{"compound": "amorphous Al2O3 with 7.2×10¹⁴ OH/cm²", "system": "reaction Mo(MeCp)(CO)2(NO) → Mo(MeCp)(CO)(NO)* + CO (Mo(MeCp)(CO)2(NO) = dicarbonyl(methylcyclopentadienyl)(nitrosyl)molybdenum) at a full inhibitor layer of acetylacetone (enol) (bound by Hacac + OH* → C5H7O2* + H2O; 3.6 per nm²), supercell area 1.11 nm², p_gas = 10 Pa", "method": "transition-state theory on optB88-vdW//r2SCAN+rVV10", "remark": "not checked against measurements; a surface atom is drawn up, over an unknown barrier; an unconfirmed saddle; one patch of a glass that a learned potential made; the slab has a lower form; with estimated vibrations", "log10 of the rate constant from the adsorbed state in s⁻¹ at 250 °C": -10.8}